Simulation summary

[r2SCAN with semicore states] amorphous InGaZnO4 of low density (5.53 g/cm³), O atom (bonded to 1 In and 2 Ga at 1.86 to 2.19 Å), defect-free, quenched sample 3 (remark: such values missed their lab check; a learned potential made the glass): quadrupole coupling C_Q of ¹⁷O = 5.28 MHz
[PW6B95-D3(BJ)//ωB97X-D3(BJ)] reactant complex of the gas-phase ligand exchange Ru(C2H5)Cp(CO)2 + Al(CH3)3 → Ru(CH3)Cp(CO)2 + Al(C2H5)(CH3)2, singlet state (remark: not checked against measurements): enthalpy at 298 K relative to the separated reactants = -25.3 kJ/mol